Calculated properties

r2SCAN run on amorphous Ga-Zn oxide (Ga:Zn = 1:2), Ga atom (bonded to 4 O; 3.54 Å from the defect) at an O vacancy holding one H (charge +1; as H on metal; the missing O was bonded to 1 Ga and 3 Zn; nearest metals Zn at 1.8 Å, Zn at 1.9 Å, Zn at 2.8 Å, Ga at 3.0 Å and Zn at 3.2 Å) (remark: not checked against measurements; a learned potential made the glass; includes a lasting rearrangement of the glass; without the cell's charged background, about 0.2 eV higher per unit of positive charge; with the core hole its sign may differ) finished: initial-state contribution to the Ga 1s binding energy shift from the average over Ga atoms in the defect-free film = 0.05 eV, initial-state Ga 1s core-level binding energy shift relative to the same atom in the defect-free structure = -0.02 eV
harmonic transition-state theory on rev-vdW-DF2 run on reaction NiCp(NO)* → Ni(NO)* + (Cp)* on Al-terminated NiAl(100) (remark: this method missed its lab check on barriers; an adsorbate's ring lies on the surface, and has nearly left its metal; it probably has a faster way to split; no saddle, and the path may rise further) finished: log10 of the forward rate coefficient in s⁻¹ at 200 °C = 9.8, log10 of the forward rate coefficient in s⁻¹ at 300 °C = 10.3, log10 of the forward rate coefficient in s⁻¹ at 400 °C = 10.7
r2SCAN on r2SCAN+rVV10 geometries run on adsorbate-free W (110) facet, N atom (bonded to N, and to 3 W of the surface) of intact adsorbed N2O, coverage 0.88 per nm² (remark: at best metastable, as a reacted form is lower) finished: initial-state Bader charge of N (no core hole) = -0.86 e, QTAIM charge of N in the presence of the core hole, including the hole's charge = -0.90 e, gain in QTAIM electron population of the adsorbate due to the core hole (exaggerates the charge transfer) = 0.87
r2SCAN+rVV10 run on supported Nb_5 cluster on bare ZrN(100), unreacted with the surface (remark: this method missed its lab check) finished: energy of the non-flat (heaped or upright) geometry referenced to the flat-lying geometry = 0.07 eV
PBEsol on r2SCAN geometries run on Ge substituted at the Ni position in non-crystalline Ni50Zr50, mean over sites (remark: not checked against measurements; a learned potential made the glass; only 2 sites gave a value) finished: substitution energy relative to bulk Ge and bulk Ni = -0.60 eV
r2SCAN+rVV10 run on polar orthorhombic (Pca21) Hf0.5Zr0.5O2 with Ca on 6.25% of the cation sites and compensating vacancies on 3.12% of the O sites, (001) film at 0% biaxial strain, one quasi-random Hf15Zr15Ca2O62 cell, uniform polarization reversal with oxygen crossing the cation planes, through Pbcm finished: average anion displacement relative to the cations = 0.703 Å, path-averaged dynamical charge of the anion = -1.99 e
r2SCAN run on Ru [P63/mmc], vacancy-mediated Os diffusion, on Ru's site, paired with a vacancy of Ru (remark: not checked against measurements) finished: activation energy for migration in three dimensions = 2.70 eV, highest saddle-point energy for solute jumps, relative to the most stable solute–vacancy pair = 2.70 eV, solute–vacancy binding enthalpy at 0 K (positive when the pair is bound) = 0.02 eV
transition-state theory on RPBE with r2SCAN+rVV10's prefactor run on single Ni atom adsorbed at the B step edge (triangular microfacet) of Ag(111) (remark: the same calculation in r2SCAN+rVV10 missed its lab check on barriers) finished: step-edge diffusion hop rate per path along the lower side of the step at 25 °C = 4.1e+07 s⁻¹, step-edge diffusion hop rate per path along the lower side of the step at 100 °C = 3.7e+08 s⁻¹, step-edge diffusion hop rate per path along the lower side of the step at 250 °C = 4.5e+09 s⁻¹, step-edge diffusion hop rate per path along the lower side of the step at 400 °C = 1.8e+10 s⁻¹
PBEsol at r2SCAN's lattice run on cubic Sc2O3 [Ia-3], N on O's site next to Zr on Sc's site, charge -2, C1 symmetry finished: ⟨d(N–Sc)⟩ over 3 Sc neighbors of the defect N = 2.091 Å
optB86b-vdW on r2SCAN geometries run on Ta2AlC [P63/mmc], Mn replacing Ta finished: magnetic moment on the Mn atom = 2.52 μB
HSE06 run on m-ZrO2, Ir replacing Zr, charge -2, spin 1/2, about C1 symmetry, nucleus: Zr with 7 O at 2.06 to 2.29 Å and 1 Ir at 2.83 Å, 2.83 Å from the atom with the most spin (remark: this charge is never the stable one) finished: net spin within the atom's Voronoi cell = -0.007 electrons, local s-channel spin population (PAW-sphere projection) = -0.001 electrons, d-projected spin magnetization within the atom's PAW sphere = -0.004 electrons
CCSD(T)//ωB97X-D3(BJ) run on gas-phase dissociative electron attachment e⁻ + SiMe3(OAc) → SiMe2(OAc) + CH3⁻ (remark: not checked against measurements) finished: thermochemical threshold E_th(0 K) = 3.87 eV
PBEsol on HSE06 geometries run on 4H-SiC, Al replacing Si paired with Al replacing Si, 4H polytype, charge 0, spin 1, on the quasi-cubic site of Si and the quasi-cubic site of Si, about Cs symmetry, nucleus: Al with 4 C at 1.96 to 2.00 Å, part of the defect, 1.99 Å from the atom with the most spin, mean of 2 alike (remark: the ground state is unsure; probably depends on the cell's size) finished: aluminum-27 nuclear quadrupole coupling eQV_zz/h = 3.47 MHz, net spin within the atom's Voronoi cell = 0.025 electrons
rev-vdW-DF2//r2SCAN+rVV10 run on fully dehydroxylated α-quartz SiO2(0001) surface terminated by siloxane bridges, reaction Ta(NMe2)5 → Ta(NMe2)4* + NMe2* (dissociative adsorption), 1.44 nm² cell (remark: r2SCAN+rVV10 missed its lab check on barriers; another bond may react more easily; may be largely strain) finished: reverse barrier height = 0.16 eV
DD-PBE0 on HSE06 geometries run on hexagonal La2O3 [P-3m1], Si replacing La paired with Y replacing La, charge 0, spin 1/2, about Cs symmetry, nucleus: La with 7 O at 2.35 to 2.75 Å, 6.64 Å from the atom with the most spin, mean of 2 alike (remark: this charge is never the stable one) finished: net spin within the atom's Voronoi cell = 0.003 electrons
HSE06 on r2SCAN+rVV10 geometries run on In/P-substituted TiO2 with the α-PbO2 crystal structure (1 Ti-site In and 1 Ti-site P per 16 f.u.), lowest arrangement found, stress-free (remark: the same calculation in r2SCAN+rVV10 missed its lab check; these methods wrongly put other TiO2 phases below rutile; the α-PbO2-type cell's phonons weren't tested) finished: total energy with respect to the rutile phase = -26.1 meV per formula unit
r2SCAN+rVV10 run on tetragonal HfO2 in P42/nmc with La at 3.12% and Y at 3.12% of the cation sites and O vacancies at 1.56% of the O sites for charge neutrality, stress-free, one quasi-random Hf30LaYO63 cell (remark: the tetragonal cell is distorted, and is tetragonal only on average) finished: CN_eff(O) = 3.4, mean bond distance of O to its bonded neighbours = 2.141 Å
DD-PBE0 on HSE06 geometries run on wurtzite GaN [P63mc], B on Ga's site next to Be on Ga's site, charge 0, spin 1/2, about Cs symmetry, nucleus: Ga with 4 N at 1.92 to 2.01 Å, 2.01 Å from the atom with the most spin, mean of 2 alike finished: ⁶⁹Ga quadrupole coupling constant = 19.8 MHz, net spin within the atom's Voronoi cell = -0.006 electrons
transition-state theory on r2SCAN+rVV10 with PBEsol's prefactor run on a single Al adatom at a close-packed step of V(110) (remark: this method missed its lab check on barriers; the program warned about an electronic state; the prefactor is assumed, and may be tenfold off) finished: k_ex,down per path (T = 25 °C) = 2.6e+08 s⁻¹, k_ex,down per path (T = 100 °C) = 1.7e+09 s⁻¹, k_ex,down per path (T = 250 °C) = 1.4e+10 s⁻¹, k_ex,down per path (T = 400 °C) = 4.4e+10 s⁻¹
r2SCAN run on ordered In0.25Al0.75P [P-43m], interstitial Co, an ordered alloy finished: d_min(Co–P), q = +2 = 2.33 Å, d_min(Co–P), q = +1 = 2.34 Å
LAK on r2SCAN geometries run on amorphous InGaZnO_x (In/Ga/Zn molar ratio 4/2/3), O atom (neighbours Ga at 1.83 Å (which has 3 O), In at 2.11 Å (6 O), In at 2.14 Å (4 O); 2.7 Å from the defect) at an O vacancy with one H 3.5 Å away (charge 0; as H on metal; the missing O was bonded to 1 In, 1 Ga and 2 Zn; the metals nearest to the vacant site are In at 1.7 Å, In at 2.2 Å, In at 2.3 Å, Zn at 2.9 Å and Ga at 3.4 Å) (remark: a learned potential made the glass; this form is never the stable one in HSE06) finished: l = 0 component of the spin population in the atom's PAW augmentation sphere = 0.004 electrons, l = 1 projected spin population in the atom's PAW augmentation sphere = 0.039 electrons
rev-vdW-DF2 run on the reaction Ti(CH3)Cl3* → Ti(CH2)Cl3* + H* on Al-terminated Al3Ti(110) precovered with 17.1 H per nm², 1.4 nm² cell (remark: this method missed its lab check on clean surfaces' barriers; the search may have missed a lower arrangement of the layer; a lower path may have been missed) finished: E_a from the adsorbed reactant = 1.17 eV
r2SCAN run on additional cobalt atom in the amorphous AlN matrix, charge +3, mean over cells' lowest sites (remark: this method missed its lab check; a learned potential made the glass; an electronic state is unsure; charge or spin leaves the guest in some cells) finished: shortest interatomic distance from Co = 1.85 Å
TASK on r2SCAN geometries run on Zn2SnO4 (P4122) doped with W on 6.25% of the Sn sites (7.7×10²⁰ cm⁻³), periodic array of neutral dopants, at the undoped r2SCAN lattice, no spin-orbit coupling (remark: not checked against measurements; dopant states pin the Fermi level, so the carrier count is an estimate) finished: mean energy of the minority-spin W d level in the conduction band relative to the VBM = 5.28 eV, minority-spin W d conduction-band level bottom above the VBM = 4.97 eV, upper band edge of the W d level (minority spin) in the CB above the VB edge = 5.62 eV, occupancy of the minority-spin W d level in the conduction band = 0.0 %, percentage of the minority-spin W d level in the conduction band residing on the W atom = 50 %